Simulation summary

| Formula | Symmetry | System | Theory | Ionization potential (IP) [eV] |
|---|---|---|---|---|
| beta-Li<sub>2</sub>SO<sub>4</sub>(001) | P2<sub>1</sub>/c, monoclinic | 7.9 Å thin film | SCAN | 7.3 |